First-principles data

Q: What does r2SCAN+rVV10 give for Ag$_2$ZnIBr$_3$ (space group #166)?
A: The density is 5.59 g cm⁻³, the energy relative to the most stable decomposition products is 45 meV per atom and the cohesive energy is 2.58 eV atom⁻¹.